SiH3Cl on fluorinated m-HfO2(-111), surface F density 18.3 × 10¹⁴ cm⁻², adsorbed without dissociation, 0.76/nm² by r2SCAN+rVV10 (remark: the surface is metastable, as it has a lower form) => shortest adsorbate–surface Cl–Hf distance 3.31 Å, largest adsorption-induced change in Si-Cl bond length 0.033 Å, largest adsorption-induced change in Si-H bond length -0.004 Å